Computed values

According to r²SCAN+U, SrCo6O11 in No. 194 has a shear modulus G of 109 GPa, an elastic modulus of 276 GPa, a Poisson ratio (ν) of 0.27, a density of 5.94 g/cm3, a modulus of hydrostatic compression of 194 GPa and an A_U of 0.08.
At the r²SCAN+rVV10 level, Au2SnF8 in No. 2 shows a shear modulus G of 14.8 GPa, an elastic modulus of 38.8 GPa, a Poisson ratio (ν) of 0.31, a density of 7.05 g/cm3, a modulus of hydrostatic compression of 33.2 GPa and an A_U of 3.1.
At the DFT (r2SCAN) level, NiMnSe2 in No. 164 shows a shear modulus G of 38.1 GPa, an elastic modulus of 98.8 GPa, a Poisson ratio (ν) of 0.30, a density of 6.33 g/cm3, a modulus of hydrostatic compression of 81.4 GPa and an A_U of 0.03.
In experiments on Pd5Si (monoclinic, P21), the density is 10.76 g/cm³ (calculated from X-ray cell). According to DFT (r2SCAN), Pd5Si in No. 12 has a shear modulus G of 45.5 GPa, an elastic modulus of 126 GPa, a Poisson ratio (ν) of 0.38, a density of 10.6 g/cm3, a modulus of hydrostatic compression of 174 GPa and an A_U of 1.8.
According to DFT (r2SCAN), Mn3As2 in Cmc21 has a shear modulus G of 32.7 GPa, an elastic modulus of 83.0 GPa, a Poisson ratio (ν) of 0.27, a density of 6.09 g/cm3, a modulus of hydrostatic compression of 59.6 GPa and an A_U of 0.12.
At the r²SCAN+rVV10 level, C20H24CuN2O4 in P-1 shows a shear modulus G of 8.1 GPa, an elastic modulus of 21.1 GPa, a Poisson ratio (ν) of 0.30, a density of 1.63 g/cm3, a modulus of hydrostatic compression of 15.5 GPa and an A_U of 6.8.
At the DFT (r2SCAN) level, PdAu6Al2 in No. 12 shows a shear modulus G of 25.9 GPa, an elastic modulus of 72.8 GPa, a Poisson ratio (ν) of 0.41, a density of 14.7 g/cm3, a modulus of hydrostatic compression of 131 GPa and an A_U of 1.6.
According to r²SCAN+U, Mg2NiO3 in P-3m1 has a shear modulus G of 126 GPa, an elastic modulus of 306 GPa, a Poisson ratio (ν) of 0.22, a density of 4.65 g/cm3, a modulus of hydrostatic compression of 181 GPa and an A_U of 0.02.
According to DFT (r2SCAN), Sc3Ni8Cu in R3m has a shear modulus G of 72.1 GPa, an elastic modulus of 188 GPa, a Poisson ratio (ν) of 0.31, a density of 7.20 g/cm3, a modulus of hydrostatic compression of 162 GPa and an A_U of 0.17.
At the DFT (r2SCAN) level, MgZnSnF6 in No. 149 shows a shear modulus G of 25.0 GPa, an elastic modulus of 67.7 GPa, a Poisson ratio (ν) of 0.35, a density of 4.32 g/cm3, a modulus of hydrostatic compression of 73.6 GPa and an A_U of 1.1.
At the DFT (r2SCAN) level, Sr2Ca2Cu3GaO9 in Ima2 shows a shear modulus G of 64.3 GPa, an elastic modulus of 165 GPa, a Poisson ratio (ν) of 0.28, a density of 5.17 g/cm3, a modulus of hydrostatic compression of 124 GPa and an A_U of 0.27.
At the DFT (r2SCAN) level, ordered GaAs0.25P0.75 in No. 215 shows a shear modulus G of 55.2 GPa, an elastic modulus of 136 GPa, a Poisson ratio (ν) of 0.23, a density of 4.45 g/cm3, a modulus of hydrostatic compression of 83.6 GPa and an A_U of 0.42.
At the r²SCAN+rVV10 level, C10H8CdCl2N2 in No. 50 shows a shear modulus G of 7.1 GPa, an elastic modulus of 19.4 GPa, a Poisson ratio (ν) of 0.37, a density of 2.15 g/cm3, a modulus of hydrostatic compression of 20.1 GPa and an A_U of 35.
Measurements on Ir3Si2 (hexagonal, P63/mmc) find a density of 15.22 g/cm³. At the DFT (r2SCAN) level, Ir3Si2 in P-3m1 shows a shear modulus G of 113 GPa, an elastic modulus of 298 GPa, a Poisson ratio (ν) of 0.31, a density of 14.9 g/cm3, a modulus of hydrostatic compression of 259 GPa and an A_U of 0.92.
At the DFT (r2SCAN) level, Sr3InAlO6 in No. 167 shows a shear modulus G of 72.2 GPa, an elastic modulus of 181 GPa, a Poisson ratio (ν) of 0.26, a density of 5.59 g/cm3, a modulus of hydrostatic compression of 122 GPa and an A_U of 0.47.
According to DFT (r2SCAN), Ba4PdAg2 in No. 12 has a shear modulus G of 9.5 GPa, an elastic modulus of 24.3 GPa, a Poisson ratio (ν) of 0.28, a density of 5.11 g/cm3, a modulus of hydrostatic compression of 17.0 GPa and an A_U of 1.2.